{"formula": "RhCo2Ni", "sg": "I4/mmm", "case": "(100) surface, 7.1 Å film", "xc": "vdW-DF2", "remark": "doubtful: it includes the strain energy of another functional's geometry", "surface energy [J/m2]": 1.73}